Simulation summary

PBEsol gives InAlS2 [P-1] a mean electron effective mass of 0.19 m_e.

r2SCAN gives BeCdZn4S2TeSe3 [P1] a mean electron effective mass of 0.17 m_e.

vdW-DF-cx predicts that LaYV2O8 [I-4m2] has a mean electron effective mass of 1.12 m_e.

PBEsol gives CaSnN2 [I-42d] a mean electron effective mass of 0.24 m_e.